Computed values

CaZnCdTeO6 (R3) by HSE06 hybrid DFT → electron effective mass 0.32 m0
Ir3Mn3Zr3Si2Ge (Imm2) by HSE06 hybrid DFT (remark: doubtful) → electron effective mass 1.05 m0